With r2SCAN+rVV10, we obtain for BaTaNbS6 (barium tantalum niobium sulfide) [P3] a compression modulus of 33 GPa.
With DFT (r2SCAN), we obtain for the La-Ag-Al compound LaAgAl2 [Cmcm] an occupation n_5d per La atom of 2.2, an E_F-referenced center of mass of the occupied La 5d partial DOS of -1.72 eV, an occupation n_4f per La atom of 0.1, an E_F-referenced center of mass of the occupied La 4f partial DOS of -1.44 eV, an occupation n_4d per Ag atom of 9.7 and an E_F-referenced center of mass of the occupied Ag 4d partial DOS of -5.60 eV.
With r2SCAN+rVV10, we obtain for C6H18I2N2 [P21/c] an energy above the convex hull of 54 meV per atom, a crystal binding energy relative to isolated atoms of 3.87 eV atom⁻¹, a theoretical density of 2.11 g cm⁻³ and a spin-orbit-corrected formation energy per atom of -0.273 eV atom⁻¹.
With r2SCAN+U, we obtain for BaNiIrO6 (barium nickel iridium oxide) [P312] a calculated energy gap of 0.54 eV.
With DFT (r2SCAN), we obtain for the Zr-Zn compound Zr5Zn4 [P63/mcm] a density of states at the Fermi energy of 0.68 per eV per atom.
Calculations on Pt5InGa [P4/mmm] with DFT (r2SCAN) yield an occupation n_5d per Pt atom of 9.0, an E_F-referenced center of mass of the occupied Pt 5d partial DOS of -2.87 eV, an occupation n_5s per In atom of 1.1, an E_F-referenced center of mass of the occupied In 5s partial DOS of -6.72 eV, an occupation n_5p per In atom of 2.1 and an E_F-referenced center of mass of the occupied In 5p partial DOS of -4.49 eV.
Calculations on the Mg-Pd-Pt compound Mg8Pd2Pt [C2/m] with DFT (r2SCAN) yield a V_zz at the Pd nucleus of 2.74 ×10²¹ V/m², an EFG asymmetry parameter η at the Pd site of 0.20, a size of the Pd NMR quadrupolar coupling C_Q of 43.8 MHz and a maximum palladium nuclear quadrupole resonance (NQR) frequency of 13.0 MHz.
With DFT (r2SCAN), we obtain for the Mn-Ni-Pt compound MnNi4Pt [F-43m] an ε_2^inter(3 eV) of 16 and an ε_2^inter(5 eV) of 4.6.
With r2SCAN+rVV10, we obtain for KLaHgSe3 (potassium lanthanum mercury selenide) [Cmcm] a volume per atom of 30.0 Å3/atom.
Calculations on K4NdEr3Se8 (potassium neodymium erbium selenide) [R-3m] with r2SCAN+rVV10 yield a volume per atom of 28.5 Å3/atom.
With DFT (r2SCAN), we obtain for AgHgPuO5 (silver mercury plutonium oxide) [C2/c] an electron effective mass of 3.70 m0.
With r2SCAN+rVV10, we obtain for KPt2Se3 [R-3m] a hole effective mass in the ab plane of 1.4 m0 and a hole effective mass along c of 1.1 m0.